Calculated properties

r2SCAN on HSE06 geometries gives Si on Al's site next to a vacancy of Al in wurtzite AlN (P63mc) (charge +1, spin 3/2, about C1 symmetry, nucleus: Al with 4 N at 1.86 to 1.92 Å, 4.6 Å from the atom with the most spin) (remark: the ground state is unsure; the isotropic part lacks core polarization) an isotropic component of the aluminum-27 hyperfine interaction of -9.80 MHz and a ²⁷Al dipolar hyperfine coupling b (A∥ = a_iso + 2b) of 0.26 MHz.